Computed values

* lanthanum and tungsten co-doped tetragonal-phase ZrO2 (P42/nmc), at 12.5% and 6.25% of cation sites, respectively, stress-free, one quasi-random Zr26La4W2O64 cell: r²SCAN+rVV10 (remark: this method missed its lab check; the tetragonal cell is distorted, and is tetragonal only on average; the cell is held, and may deform if free; functionals disagree widely) one third of the trace of the static dielectric tensor at fixed strain 50.7, smallest principal static relative permittivity, strain-clamped 25.1, intermediate principal component of the static permittivity tensor (clamped) 47.6, largest principal low-frequency dielectric constant, clamped (fixed strain) 79.3
* Tm-doped monoclinic Hf0.5Zr0.5O2 (P21/c) with Tm on 6.25% of cation sites and charge-compensating vacancies on 1.56% of O sites, stress-free, one quasi-random Hf15Zr15Tm2O63 cell: DFT-PBEsol one third of the trace of the static dielectric tensor at fixed strain 18.9, smallest principal static relative permittivity, strain-clamped 16.0, intermediate principal component of the static permittivity tensor (clamped) 19.5, largest principal low-frequency dielectric constant, clamped (fixed strain) 21.2